HISS run on YRh5SnP2 (space group P4/mmm) finished: electronic density of states near the Fermi level (within about 0.4 eV) = 0.235 states/eV per atom
r2SCAN run on SnTi2 (space group #194), Ti-site Bi (Bi_Ti) (11-fold site), 1 in 24 finished: electronic density of states near the Fermi level (within about 0.4 eV) = 0.839 states/eV per atom
LDA run on L12 PtFe3 (space group #221) finished: electronic density of states near the Fermi level (within about 0.4 eV) = 1.473 states/eV per atom, spin polarisation of the electronic states near the Fermi level = -8.75 %, largest local magnetic moment (spin contribution) = 2.412 μ_B [measured: ordered moment = 2.7 μB (Cu3Au type, for Fe, 4.2 K, atomically ordered)]
AM05 run on A15 IrCr3, Ir-site Mg (Mg_Ir), 25% Mg finished: electronic density of states near the Fermi level (within about 0.4 eV) = 1.181 states/eV per atom
r2SCAN run on Y2C2Se (space group #2) finished: electronic density of states near the Fermi level (within about 0.4 eV) = 0.283 states/eV per atom
PBEsol run on Al4W (space group #8), Al-site Pb (Pb_Al) (site 4 of 7), 1 in 24 finished: electronic density of states near the Fermi level (within about 0.4 eV) = 0.270 states/eV per atom
PBEsol run on MgAgF4 (space group P21/c) finished: electronic density of states near the Fermi level (within about 0.4 eV) = 0.402 states/eV per atom
r2SCAN run on AlCu2Pt2 (space group #166), neutral Cu monovacancy (V_Cu), 35-atom cell finished: electronic density of states near the Fermi level (within about 0.4 eV) = 0.561 states/eV per atom
SCAN+rVV10 run on AlIn3PSb3 (space group #160) finished: electronic density of states near the Fermi level (within about 0.4 eV) = 0.054 states/eV per atom
r²SCAN+rVV10 run on CoRh2Hf (space group #123), neutral Hf-on-Co antisite defect (Hf_Co), 32-atom cell finished: electronic density of states near the Fermi level (within about 0.4 eV) = 0.538 states/eV per atom, spin polarisation of the electronic states near the Fermi level = -43.14 %, net μ_spin per cell = 15.12 μ_B, largest local magnetic moment (spin contribution) = 2.059 μ_B
LDA (VWN) run on AlLaGe2 (space group #164) finished: electronic density of states near the Fermi level (within about 0.4 eV) = 0.368 states/eV per atom
LDA run on Y6AsSb5 (space group #12), neutral Y-on-Sb antisite defect (Y_Sb) (site 2 of 3), 36-atom cell finished: electronic density of states near the Fermi level (within about 0.4 eV) = 0.350 states/eV per atom
BLYP run on AgRuO4 (space group #15), Ru-site Co (Co_Ru), 1 in 4 finished: electronic density of states near the Fermi level (within about 0.4 eV) = 0.462 states/eV per atom
r²SCAN+SOC run on Al11RuY (space group #12), Y-site Sc (Sc_Y), 1 in 4 finished: electronic density of states near the Fermi level (within about 0.4 eV) = 0.398 states/eV per atom
LDA run on NaCl-type GaTe, Te-site P (P_Te), 1 in 16 finished: electronic density of states near the Fermi level (within about 0.4 eV) = 0.353 states/eV per atom
HSE06 run on Nb8Ta (space group #139), neutral N interstitial (N_i), 27-atom cell (remark: doubtful) finished: electronic density of states near the Fermi level (within about 0.4 eV) = 0.974 states/eV per atom
LDA run on Ta2TiSi3C6 (space group P3m1), N substituting for C (site 5 of 6), 1 in 18 finished: electronic density of states near the Fermi level (within about 0.4 eV) = 0.324 states/eV per atom
HSE12 run on TaYGe (space group #139), neutral Ta interstitial (Ta_i), 30-atom cell finished: electronic density of states near the Fermi level (within about 0.4 eV) = 0.477 states/eV per atom
r2SCAN run on In3Ni3Lu2Y (space group #38) finished: electronic density of states near the Fermi level (within about 0.4 eV) = 0.641 states/eV per atom, mixing enthalpy with respect to P-62m YNiIn and P-62m LuNiIn = 1.777 meV/atom
HSE06+D3(BJ) run on Nb2ZrHfS8 (space group #12), neutral S monovacancy (V_S) (site 4 of 4), 24-atom cell finished: electronic density of states near the Fermi level (within about 0.4 eV) = 0.398 states/eV per atom
rev-vdW-DF2 run on InCu2Pd (space group #123) finished: electronic density of states near the Fermi level (within about 0.4 eV) = 0.362 states/eV per atom
PBEsol run on AlPt4Sc2Si (space group #38), Pt-site Zn (Zn_Pt) (next to 2 Al, 4 Pt, 4 Sc and 1 Si), 1 in 24 finished: electronic density of states near the Fermi level (within about 0.4 eV) = 0.316 states/eV per atom
HSE06 run on Zn2Ni6C (space group #123) finished: electronic density of states near the Fermi level (within about 0.4 eV) = 0.254 states/eV per atom
TM run on Cu4TiHf2Si4 (space group #12), neutral Ti-on-Cu antisite defect (Ti_Cu), 33-atom cell finished: electronic density of states near the Fermi level (within about 0.4 eV) = 0.446 states/eV per atom
PBEsol run on AlGa4Au3Ca2 (space group #115), neutral Ca monovacancy (V_Ca), 30-atom cell finished: electronic density of states near the Fermi level (within about 0.4 eV) = 0.433 states/eV per atom
r2SCAN run on Ta4WCr (space group P4/mmm), neutral Ta vacancy (next to 1 Cr, 9 Ta and 4 W), 24-atom cell finished: electronic density of states near the Fermi level (within about 0.4 eV) = 0.956 states/eV per atom, spin polarisation of the electronic states near the Fermi level = -12.99 %, net μ_spin per cell = 2.866 μ_B, largest local magnetic moment (spin contribution) = 1.879 μ_B
PBEsol run on Al2Zn9Sc3 (space group #12), neutral Al monovacancy (V_Al), 28-atom cell finished: electronic density of states near the Fermi level (within about 0.4 eV) = 0.508 states/eV per atom
r2SCAN run on Al2CuCr (space group #123) finished: electronic density of states near the Fermi level (within about 0.4 eV) = 0.461 states/eV per atom, spin polarisation of the electronic states near the Fermi level = 15.62 %, largest local magnetic moment (spin contribution) = 2.686 μ_B
r2SCAN run on CuCa2O3 (space group #71), O-site S (S_O) (next to 2 Cu), 1 in 15 finished: electronic density of states near the Fermi level (within about 0.4 eV) = 0.129 states/eV per atom
PBEsol run on Mo5Hf5Ge6 (space group #150), neutral Mo monovacancy (V_Mo) (13-fold site), 32-atom cell finished: electronic density of states near the Fermi level (within about 0.4 eV) = 0.640 states/eV per atom
mBEEF run on Y3CoAl3Si2 (space group P31m) finished: electronic density of states near the Fermi level (within about 0.4 eV) = 0.296 states/eV per atom
r2SCAN run on TaZr7C4N4 (space group #6), neutral C monovacancy (V_C) (site 3 of 4), 32-atom cell finished: electronic density of states near the Fermi level (within about 0.4 eV) = 0.291 states/eV per atom